First-principles data

| Compound | Functional | Work of separation per unit area [J m⁻²] | Minimum interfacial distance [Å] | Interfacial dipole [eV] |
|---|---|---|---|---|
| P-421m BaTe3(100) on R-3m Sr3P2O8(0001) | r²SCAN+rVV10 | 0.21 | 3.14 | 0.63 |